Computed values

Ni2CuMgC (P4/mmm)
functional: DFT-HSE06
remark: doubtful: it includes the strain energy of another functional's geometry
formation energy: -0.02 eV per atom

ordered Ba0.25Ca0.75O (Cmmm)
functional: SCAN+rVV10
formation energy: -3.11 eV per atom

CaSiSeO6 (P312)
functional: r²SCAN+rVV10
formation energy: -2.16 eV per atom

Al2S2BrI (Pmm2)
functional: DFT (LDA)
formation energy: -1.21 eV per atom